At the transition-state theory on r2SCAN+rVV10 level, the reaction Ru(tmm)(CO)3 → Ru(tmm)(CO)2* + CO* (Ru(tmm)(CO)3 = tricarbonyl(trimethylenemethane)ruthenium) at a full inhibitor layer of butylphosphonic acid (bound by BuPO3H2 → PC4H10O3* + ½ H2; 5.6 per nm²) on clean (100)-oriented TiN surface (lateral cell area 1.78 nm², under 10 Pa of gas) (remark: not checked against measurements; a surface atom is drawn up, over an unknown barrier; from a constrained structure, not a true saddle; its electronic state is in doubt; the final products' energy is unknown; with estimated vibrations) shows a common logarithm of the net per-site reaction rate in s⁻¹ at 150 °C, competition from other reactions ignored of -123.0, a common logarithm of the net per-site reaction rate in s⁻¹ at 250 °C, competition from other reactions ignored of -100.0 and a common logarithm of the net per-site reaction rate in s⁻¹ at 350 °C, competition from other reactions ignored of -84.3.